{"compound": "hexagonal lanthana", "space_group": "P-3m1, no. 164", "system": "F atom occupying an O lattice site, charge 0, spin 1/2, on the O site with 6 La at a mean 2.73 Å, about C3v symmetry, nucleus: La with 6 O at 2.33 to 2.79 Å and 1 F at 2.79 Å, 3.73 Å from the atom with the most spin, mean of 3 alike", "method": "PBEsol on HSE06 geometries", "remark": "hardly checked against measurements for such a metal; this charge is never the stable one; the defect's images may have set the spin's place; the orbital term is left out, and may be large; the isotropic part lacks core polarization", "¹³⁹La Fermi contact hyperfine coupling [MHz]": -4.75, "lanthanum-139 axial hyperfine parameter b (with A∥ = a + 2b) [MHz]": 3.01}
{"compound": "amorphous InGaZnO4 surface bearing 6.9 OH groups per nm²", "system": "reaction O-H* + O-ZnEt* → (O)2Zn* + C2H6 (later ligand exchange; following O-H* + ZnEt2 → O-ZnEt* + C2H6; the grafted Zn is bonded to two O of the surface), 1.16 nm² simulation cell", "method": "rev-vdW-DF2//r2SCAN+rVV10", "remark": "not checked against measurements; may be largely strain; one patch of a glass that a learned potential made", "reaction energy to the separated products [eV]": 1.09, "energy change of reaction up to the adsorbed products [eV]": 0.82, "product desorption energy [eV]": 0.27}
{"compound": "InMe3 adsorbed on dried amorphous SiO2, with strained, exposed Si and 1.4 free OH per nm²", "system": "coverage 0.69 per nm², intact", "method": "r2SCAN+rVV10", "remark": "one small patch, and a learned potential made the glass; the surface is metastable, as it has a lower form; at best metastable, as a reacted form is lower in r2SCAN+rVV10", "shortest interfacial In-O bond, adsorbate In to substrate O [Å]": 2.58, "maximum adsorption-induced In–C bond length change [Å]": 0.025}
{"compound": "diamond cubic silicon", "system": "substitutional N atom, defect charge +1, concentration 1e20 cm⁻³, carrier-phonon scattering not included", "method": "PBEsol (partly with r2SCAN force constants) + T-matrix and Boltzmann transport", "remark": "the same calculation in r2SCAN missed its lab check on dopants that give free carriers", "average inverse relaxation time for phonon-defect scattering at 1 THz [ns⁻¹]": 0.021, "average inverse relaxation time for phonon-defect scattering at 1.5 THz [ns⁻¹]": 0.13, "average inverse relaxation time for phonon-defect scattering at 2 THz [ns⁻¹]": 0.50, "average inverse relaxation time for phonon-defect scattering at 3 THz [ns⁻¹]": 10, "average inverse relaxation time for phonon-defect scattering at 4 THz [ns⁻¹]": 64, "average inverse relaxation time for phonon-defect scattering at 6 THz [ns⁻¹]": 99}
{"compound": "hydroxylated monoclinic HfO2(-111), with 2.3 terminal OH and 2.3 bridging OH per nm², after replacing 1.5 OH per nm² by F", "system": "reaction OH(surface) + HF(g) → F(surface) + H2O(g), 1.31 nm² cell", "method": "HSE06//r2SCAN+rVV10", "remark": "not checked against measurements", "mean energy of reaction for building up this coverage from zero [eV]": -0.58, "average reaction energy from 0.8 per nm² to this coverage [eV]": -0.54}
{"compound": "4H-SiC", "space_group": "P63mc", "system": "interstitial N next to interstitial N, 4H polytype, charge 0, C1 symmetry", "method": "PBEsol at r2SCAN's lattice", "shortest N–C bond length at the defect [Å]": 1.431, "2nd shortest d(N–C) at the defect [Å]": 1.451}
{"compound": "clean Ru(0001)", "system": "reaction HfCl4 → HfCl3* + Cl* at a full inhibitor layer of ethanol (bound by EtOH → C2H5O* + ½ H2; 5.7 per nm²), 1.57 nm² periodic slab model", "method": "r2SCAN+rVV10", "remark": "not checked against measurements; the inhibitors move aside, over an unknown barrier", "final-state energy with products adsorbed, relative to reactants at infinite separation [eV]": -2.43}
{"compound": "gaseous Te(NH2)(NEtMe)", "system": "name: amido(ethylmethylamido)tellurium", "method": "ωB97X-D3(BJ)", "Te Hirshfeld charge [e]": 0.23, "amido ligand charge (Hirshfeld) [e]": -0.10, "sum of Hirshfeld atomic charges over the ethylmethylamido ligand [e]": -0.13}
{"compound": "clean Mo(110)", "system": "reaction SiMe2(nOct)(NMe2) → SiMe2(nOct)* + NMe2* (SiMe2(nOct)(NMe2) = (dimethylamino)dimethyl(octyl)silane), 1.54 nm² surface unit cell, gas-phase pressure of 10 Pa", "method": "transition-state theory on optB88-vdW//r2SCAN+rVV10", "remark": "r2SCAN+rVV10 missed its lab check on sticking probabilities; crowded by its periodic images; the product can fall back, so it assumes a further step that takes 1 s; with estimated vibrations", "lg(r_net / s⁻¹) per site, competing pathways excluded, T = 150 °C": 2.7, "lg(r_net / s⁻¹) per site, competing pathways excluded, T = 250 °C": 3.4, "lg(r_net / s⁻¹) per site, competing pathways excluded, T = 350 °C": 2.2, "lg(r_net / s⁻¹) per site, competing pathways excluded, T = 450 °C": -0.4}
{"compound": "amorphous In-Ga-Zn oxide (In:Ga:Zn = 2:1:2)", "system": "O atom (bonded to 4 Zn; to 3 Zn without the defect; 3.45 Å from the defect) at an O vacancy (charge 0; the missing O was bonded to 2 In and 2 Zn; nearest metals In at 2.0 Å, In at 2.2 Å, Zn at 2.6 Å, Zn at 3.1 Å and In at 3.7 Å)", "method": "LAK on r2SCAN geometries", "remark": "such values missed their lab check; a learned potential made the glass; it may ionize in a larger cell", "¹⁷O C_Q [MHz]": 3.76}
{"compound": "gaseous MoCl(OMe)", "system": "name: chloro(methoxo)molybdenum", "method": "ωB97X-D3(BJ)", "internuclear separation R(Mo–Cl) [Å]": 2.291, "internuclear separation R(Mo–O) [Å]": 1.877, "Cl–Mo–O angle [deg]": 135}
{"compound": "reaction Ir(acac)(CO)2* + O* → Ir(CH3C(O)CC(CH3)O)(CO)2* + OH* on Ir(111) precovered with 7.4 O per nm²", "system": "1.61 nm² cell, acac: acetylacetonate", "method": "harmonic transition-state theory on r2SCAN+rVV10//rev-vdW-DF2", "remark": "the same calculation in rev-vdW-DF2 missed its lab check on clean surfaces' barriers; may be too fast, as any rise to the separated fragments isn't counted", "log10 k_fwd (s⁻¹ per site, unit coverages) at 200 °C": -3.6, "log10 k_fwd (s⁻¹ per site, unit coverages) at 300 °C": -1.0, "log10 k_fwd (s⁻¹ per site, unit coverages) at 400 °C": 0.9}